Calculated properties

zinc-blende GaP (F-43m), N on P's site next to N on P's site by r2SCAN => pairing energy (positive if bound) for (N_P-N_P)⁰ from N_P⁰ + N_P⁰ -0.16 eV
stannite-type copper cadmium tin selenide by r2SCAN => bandgap calculated with spin–orbit coupling (SOC) 0.00 eV; vs expt.: band gap 0.94 eV (stannite, 300 K, direct, average or recommended value)
BaZrF6 (Cmme), interstitial Zr by r2SCAN with HSE06 band edges (remark: further charges may be stable) => number of unpaired electrons in the +4 charge state 0.00, number of unpaired electrons in the +3 charge state 1, number of unpaired electrons in the +2 charge state 0.00, number of unpaired electrons in the +1 charge state 1, number of unpaired electrons in the 0 charge state 0.00
SiO2 (Cc), N on O's site, site 4a at 0.44 0.44 0.02, in the growth that favours it most by r2SCAN with HSE06 band edges => formation energy at the VBM for charge state +1 1.30 eV, formation energy at the VBM for charge state 0 2.57 eV, formation energy at the VBM for charge state -1 6.36 eV
orthorhombic CsErCdTe3 (Cmcm), Cs-site Ba (BaCs) by r2SCAN+rVV10 with HSE06 band edges => 0–0 transition energy for hole capture starting from charge state -1 1.74 eV, Franck-Condon shift dFC for capture of a hole by a center of charge -1 0.65 eV, mean phonon energy ħω for hole capture at q = -1 12 meV, lower bound on the HR factor for hole capture at charge -1 54.9, classical hole capture barrier (q = -1) 0.46 eV, PL band maximum ħω_max for radiative capture of a VBM hole in charge state -1 1.09 eV
HfZrO4 (Pc), Ga on Hf's site next to Sc on Hf's site, an ordered alloy by PBE0 (remark: Ga_Hf–Sc_Hf(-4) can rearrange into a lower defect; some electrons of Ga_Hf–Sc_Hf(-4) may be the host's own; the host may rearrange around Ga_Hf–Sc_Hf(-4)) => (−2/−4) level relative to the valence band maximum 5.80 eV
orthorhombic CaScO(BO3) (Pnma), (110) face, outermost layer half a layer of O, subsurface O by r2SCAN => shift of the outer O atoms toward the vacuum, relative to the slab midplane -0.05 angstrom
triclinic lanthanum(III) hypophosphite (P-1), (001) face, outermost layer H2P, subsurface O, from the bulk band edges by HSE06 => ionisation energy 7.58 eV
niobium trisulfide-I (P-1), S-site F (FS), 2i position, fractional coordinates 0.04, 0.13, 0.84 by HSE06 => (+1/0) level relative to the valence band maximum 0.27 eV, (+1/0) level's depth below the conduction band minimum 0.82 eV, (0/−1) level relative to the valence band maximum 0.76 eV, (0/−1) level's depth below the conduction band minimum 0.33 eV
perovskite calcium tin oxide, neutral O-site vacancy (VO), Wyckoff position 8d at (0.2, 0.55, 0.7), in the O-rich limit by r2SCAN => formation energy before relaxation 5.05 eV, Δμ_tot 0.0 μB
tetragonal Ti4O5 (I4/m), (001) face, outermost layer Ti4O5, subsurface Ti4O5 by r2SCAN => specific surface energy 1.10 J/m2
Bi2Ti4O11 (C2/m), neutral O vacancy, site 4i at 0.21 0 0.05, O-rich by r2SCAN => formation energy before relaxation 4.28 eV, Δμ_tot 0.0 μB
tetragonal LaZnPO (P4/nmm), Zn-site Ni (NiZn) by r2SCAN with HSE06 band edges (remark: further charges may be stable) => (0/−1) level relative to the valence band maximum 0.80 eV, (0/−1) level's depth below the conduction band minimum 0.63 eV, (−1/−2) level relative to the valence band maximum 1.21 eV, (−1/−2) level's depth below the conduction band minimum 0.22 eV
rhombohedral YOF (R-3m), neutral F vacancy, F-rich by r2SCAN => formation energy before relaxation 6.80 eV, Δμ_tot 1 μB
anti-Ruddlesden–Popper Ca4Bi2O, (110) face, outermost layer half a layer of Ca, subsurface Ca2Bi2O, from the bulk band edges by r2SCAN+rVV10 => ionisation energy 2.65 eV
orthorhombic Bi2O2(SeO4) (Ccce), native Bi interstitial (Bi_i) by r2SCAN with HSE06 band edges => 0–0 transition energy for hole capture starting from charge state +1 2.39 eV, Franck-Condon shift dFC for capture of a hole by a center of charge +1 0.71 eV, mean phonon energy ħω for hole capture at q = +1 39 meV, classical hole capture barrier (q = +1) 0.99 eV, PL band maximum ħω_max for radiative capture of a VBM hole in charge state +1 1.68 eV, emission FWHM at 300 K for hole capture in charge state +1 0.49 eV